## Li2AgSb(110) [F-43m]/ZrS2(0001) [P-3m1] interface
r2SCAN+rVV10 results
work of separation: 0.741 J/m²
shortest distance across: 2.39 Å
interface dipole: -1.19 eV

## DyH2(111) [Fm-3m]/HfN(100) [Fm-3m] interface
r2SCAN+rVV10 results
work of separation: 1.82 J/m²
shortest distance across: 1.92 Å
contact potential: 0.735 eV

## NaCl(100) [Fm-3m]/YN(100) [Fm-3m] interface
r2SCAN+rVV10 results
work of separation: 0.324 J/m²
shortest distance across: 2.76 Å
interface dipole: 0.0251 eV

## MgAl2O4(110) [Fd-3m]/SrHfO3(001) [Pnma] interface
r2SCAN+rVV10 results
work of separation: 2.82 J/m²
shortest distance across: 1.79 Å
interface dipole: 0.561 eV

## GaS(0001) [P6_3/mmc]/MoSe2(0001) [P6_3/mmc] interface
r2SCAN+rVV10 results
work of separation: 0.249 J/m²
shortest distance across: 3.54 Å
interface dipole: -0.0343 eV

## MoO3(100) [Pnma]/TlBr(110) [Pm-3m] interface
r2SCAN+rVV10 results
work of separation: 0.220 J/m²
shortest distance across: 2.90 Å
interface dipole: 0.459 eV

## Ir(111) [Fm-3m]/Al(111) [Fm-3m] interface
r2SCAN+rVV10 results
work of separation: 5.84 J/m²
shortest distance across: 2.53 Å
contact potential: 1.44 eV

## I-42d AgAlSe2(110) on P21/c La2Si2O7(001)
r2SCAN+rVV10 results
work of separation: 0.878 J/m²
shortest distance across: 1.78 Å
interface dipole: 1.05 eV

## Sr3P2O8(01-15) [R-3m]/CuGaSe2(103) [I-42d] interface
r2SCAN+rVV10 results
work of separation: 0.947 J/m²
shortest distance across: 1.97 Å
interface dipole: -1.72 eV

## Fm-3m Li2S(110) on F-43m CdTe(110)
r2SCAN+rVV10 results
work of separation: 0.263 J/m²
shortest distance across: 2.65 Å
interface dipole: -0.545 eV

## BN(0001) [P6_3/mmc]/FeSi(110) [P2_13] interface
r2SCAN+rVV10 results
work of separation: 0.366 J/m²
shortest distance across: 3.17 Å
interface dipole: -0.579 eV

## BN(0001) [P6_3/mmc]/SiC(110) [F-43m] interface
r2SCAN+rVV10 results
work of separation: 0.371 J/m²
shortest distance across: 3.17 Å
interface dipole: -0.563 eV